Computed values

With transition-state theory on HSE06-D3(BJ)//r2SCAN+rVV10, we obtain for tetrakis(dimethylamido)hafnium adsorbed on a full inhibitor layer of 1-octanethiol (bound by OctSH + OH* → C8H17S* + H2O; 4.2 per nm²) on a-HfO<sub>2</sub> with a surface OH coverage of 6.7 per nm² (1.19 nm² cell, gas at 10 Pa) (remark: not checked against measurements; one patch of a glass that a learned potential made; with estimated vibrations) a log10 of the equilibrium fractional coverage by the intact molecule, ignoring reactions (250 °C) of -9.9.
With transition-state theory on optB88-vdW//r2SCAN+rVV10, we obtain for H2 adsorbed on a full inhibitor layer of octylphosphonic acid (bound by OctPO3H2 → PC8H18O3* + ½ H2; 5.0 per nm²) on bare TiN(100) surface (1.78 nm² cell, gas at 10 Pa) (remark: r2SCAN+rVV10 missed its lab check on layers' densities and losses) a log10 of the equilibrium fractional coverage by the intact molecule, ignoring reactions (250 °C) of -10.0.
Calculations on HCl adsorbed on a full inhibitor layer of acetic acid (bound by AcOH + OH* → C2H3O2* + H2O; 0.7 per nm²) on methylated amorphous SiO2 (a model of SiOCH), with 2.8 Si-CH3 and 1.4 OH per nm² (1.45 nm² cell, gas at 10 Pa) with transition-state theory on rev-vdW-DF2//r2SCAN+rVV10 (remark: r2SCAN+rVV10 missed its lab check on layers' densities and losses; one patch of a glass that a learned potential made; the slab may have a lower form) yield a log10 of the equilibrium fractional coverage by the intact molecule, ignoring reactions (250 °C) of -7.5.